Computed values

We ran DFT-HSE06 on orthorhombic CsF3 (cesium trifluoride) in Cmcm and found that its calculated E_gap is 4.21 eV.